DFT results

Crystal, Space group, Case, Method, Remark, Result
m-ZrO2, -, "oxygen–zirconium divacancy, charge -1, spin 1/2, on the O site with 3 Zr at a mean 2.09 Å, about C1 symmetry, nucleus: O with 2 Zr at 1.93 to 2.00 Å, 2.82 Å from the atom with the most spin", hybrid DFT (HSE06), this charge is never the stable one, oxygen-17 hyperfine interaction tensor eigenvalue closest to zero -3.54 MHz; ¹⁷O principal hyperfine coupling constant (middle by magnitude) -3.71 MHz; principal component of A(¹⁷O) with the largest absolute value -17.6 MHz; core correction A1c to the ¹⁷O Fermi-contact hyperfine coupling 3.67 MHz
cubic C, "Fd-3m, No. 227", "vacancy neighboring interstitial H, charge 0, spin 3/2, about C3v symmetry, nucleus: C with 4 C at 1.53 to 1.55 Å, 2.39 Å from the atom with the most spin, mean of 9 alike", hybrid DFT (HSE06), a state with opposed spins is lower; not HSE06's ground state, isotropic ¹³C hyperfine coupling constant 12.0 MHz; axial component b of the carbon-13 hyperfine tensor (A∥ = a + 2b) 1.91 MHz; N↑ − N↓ in the atom's Voronoi cell 0.043 electrons; spin-up minus spin-down s occupation in the atom's PAW sphere 0.006 electrons; PAW-sphere p spin population of the atom 0.027 electrons
the reaction SiCl3N(C(CH3)(NCH3))(CH3)* → Me-amd* + SiCl3* on Si-terminated CoSi2(111), -, "Me-amd: N,N'-dimethylacetamidinate", harmonic transition-state theory on rev-vdW-DF2, "this method missed its lab check on barriers; a lower, chelated state may have been missed; only an estimate, as no saddle converged", log10 of the forward rate coefficient in s⁻¹ at 200 °C 6.2; log10 of the forward rate coefficient in s⁻¹ at 300 °C 7.8; log10 of the forward rate coefficient in s⁻¹ at 400 °C 8.9
"wurtzite GaN, 180° domain wall, (31-40) wall plane", -, "IDB*-type boundary kinked every 3½ cells, advancing by displacement of its kinks, biaxially strained by -4% in the plane normal to the polar axis", r2SCAN+rVV10, this method missed its lab check, expansion normal to the domain wall 5 pm
monoclinic HfO2, "P21/c, No. 14", "F atom occupying an O lattice site neighboring interstitial N, charge +1, spin 1/2, on the O site with 3 Hf at a mean 2.08 Å, about C1 symmetry, nucleus: Hf with 6 O at 2.11 to 2.21 Å, 1 N at 2.20 Å and 1 F at 2.26 Å, 2.2 Å from the atom with the most spin", PBEsol on HSE06 geometries, this charge is never the stable one, N↑ − N↓ in the atom's Voronoi cell -0.001 electrons
alpha-Si3N4, P31c, "Al on Si's site, on the 6c site with 4 N neighbours at a mean 1.73 Å, in the growth that favours it most, with chemical potentials relative to the elements of -2.23 eV for Al and -1.6 eV for Si", r2SCAN with HSE06 band edges + a polaron self-interaction correction, not checked against measurements, "formation energy (charge 0, Fermi level at VBM) 2.01 eV"
beryllium–nickel neutral-atom pair in isolation, -, "spin treatment: unrestricted, state: lowest found", scalar-relativistic CCSD(T), unlike r2SCAN's, excess of α over β electrons at an interatomic distance of 0.5 Å 0.00; excess of α over β electrons at an interatomic distance of 0.6 Å 0.00
gas-phase ion-pair formation e⁻ + SH(OEt) → SH⁻ + OEt⁺ (rearranged) + e⁻, -, -, B2GP-PLYP-D3(BJ)//ωB97X-D3(BJ), not checked against measurements, thermochemical threshold at 0 K 6.58 eV